| Compound | Space group | System | Method | Remark | Result |
|---|---|---|---|---|---|
| tetragonal Nb4BSi | P4/mcc | W at the Nb position (W_Nb), 1 out of 16 | HSE06 | doubtful: the cells may differ in a second way, such as a distortion that only some of them made, so their differences needn't come from the stated change | substitution energy E_sub 0.54 eV |
| Mo2GaC MAX phase(10-10) slab | - | 7.9 Å thin film | PBEsol | - | work function Φ 4.34 eV |
| triclinic Fe2Co3Pd3 | P-1 | - | PBEsol | - | magnetization M 1.47 μB/atom |
| Mg3RhPt2 | P-3m1 | (10-10) surface, 3.8 Å film | optB88-vdW | - | work function Φ 3.71 eV |
| monoclinic Y3Sc2Al2N7 | C2/m | As at the N position (As_N) (next to 3 Al and 3 Y), 1 out of 21 | PBEsol | - | lattice parameter a 5.659 Å; b-axis length 3.269 Å; cell length c 18.49 Å; ⟨d⟩ from the doped site to its 6 NNs 2.584 Å; change in cell volume per atom 4.107 % |
| monoclinic CuSnS3 | P21/m | - | HSE06 | - | computed E_gap 0.00 eV |
| monoclinic Tl2InN3O6 | C2 | - | PBEsol | - | transverse elastic wave velocity in the polycrystal 1.234 km s⁻¹; θD from the mean sound velocity 164.9 K |
| hexagonal SrPdSb | P63/mmc | neutral native Sb interstitial (Sb_i), periodic cell with 24 atoms | r²SCAN | - | largest displacement of a host atom 1.565 Å |
| trigonal PtNi3Cu2Al4(11-20) slab | P3m1 | 8.0 Å thin film | r²SCAN+rVV10 | - | computed E_gap 0.00 eV |
| orthorhombic ZrNbTa2SiGe | Imm2 | - | r²SCAN | - | avg. distance from Si to its 9 NNs 2.745 Å |
| tetragonal Co6Pd(100) slab | I4/mmm | 5.1 Å thin film | PET-OMat-S (machine-learned potential) | doubtful: the cells may differ in a second way, such as a distortion that only some of them made, so their differences needn't come from the stated change | surface formation energy 2.19 J m-2 |
| Ta3Al | - | (010) film, about 10 Å thick (on the ordered crystal's own axes) | LDA | - | work function Φ 4.98 eV |
| La3Au2Ag3 | P-62m | neutral Au-on-Ag antisite, 24-atom cell | r²SCAN | - | mean density of states in a window of roughly ±0.4 eV centred on EF 0.718 states/eV per atom |
| tetragonal Sn5BiSb4 | I4/mmm | - | r²SCAN | - | computed E_gap 0.00 eV |
| alpha-PbO2-type GeO2 | - | - | r²SCAN | - | lattice parameter a 4.310 Å; b-axis length 5.326 Å; cell length c 4.771 Å |
| MnP-type IrSi(110) slab | - | 5.6 Å thin film | r²SCAN | - | computed E_gap 0.00 eV |
| orthorhombic Rb2GeClBr3 | Immm | neutral vacant Cl site (Va_Cl), 35-atom supercell, elemental reference states | r²SCAN | doubtful: it includes the strain energy of another functional's geometry | energy of formation 3.21 eV |
| tetragonal MgCd6ZnSe8 | P-42m | S at the Se position (S_Se) (next to 3 Cd and 1 Mg), 1 out of 16 | r²SCAN+D4 | - | substitution energy E_sub -0.27 eV |
| monoclinic BaInGa2Ge | C2 | - | r²SCAN | - | lattice parameter a 6.809 Å; b-axis length 10.59 Å; cell length c 4.774 Å |
| monoclinic TiAu4 | C2/m | - | MN15-L | doubtful: the average over energy may be far from the value at the Fermi level itself, and can even change the other way | mean density of states in a window of roughly ±0.4 eV centred on EF 0.621 states/eV per atom |
| trigonal InAl3PAs3 | P3m1 | neutral interstitial H (H_i), 48-atom supercell, elemental reference states | HSE06 | doubtful: it includes the strain energy of another functional's geometry | energy of formation 2.04 eV |
| Ti | P6/mmm | Ag substituting for Ti (14-fold site), 1 in 36 | MACE-MPA-0 (machine-learned potential) | - | substitution energy E_sub 0.59 eV |
| orthorhombic BiVO4(010) slab | - | 17.8 Å thin film | HISS | - | ionization energy 8.84 eV |
| tetragonal HfTa4C5 | I4/m | - | r²SCAN | - | formation energy -0.84 eV per atom |
| orthorhombic Na2PtSe2 | Cmc21 | - | MACE-MPA-0 (machine-learned potential) | - | bulk modulus B0 32 GPa |
| beta-BeO | - | Si at the Be position (Si_Be), 1 out of 16 | r²SCAN | - | median optical transition energy E_med 13.48 eV |
| tetragonal Sc2S | P4/nmm | neutral interstitial O (O_i), in the sulfur-rich limit, using a cell of 24 atoms | MACE-MPA-0 (machine-learned potential) | - | energy of formation -5.85 eV |
| tetragonal FeCo8 | I4/mmm | - | PET-OMat-S (machine-learned potential) | - | cell volume per atom 11.0 Å^3/atom |
| trigonal ScPd2In2(0001) slab | P-3m1 | 10.9 Å thin film | MS-PBEl | - | computed E_gap 0.00 eV |
| MgMnAu2 | P4/mmm | (110) surface, 6.8 Å film | HSE06 | doubtful | spin polarisation in the vicinity of the Fermi level -31.86 % |
| tetragonal Ir3Ge(101) slab | I4/mcm | 4.4 Å thin film | HSE06 | - | work function Φ 5.01 eV |
| orthorhombic MnSnSb2O8 | Cmmm | neutral native O interstitial (O_i), periodic cell with 24 atoms | r²SCAN+rVV10 | not the ground state | mean density of states in a window of roughly ±0.4 eV centred on EF 0.134 states/eV per atom; spin polarisation in the vicinity of the Fermi level 87.21 %; cell spin magnetic moment 9.815 Bohr magnetons; maximum spin magnetic moment on a single atom 4.185 Bohr magnetons |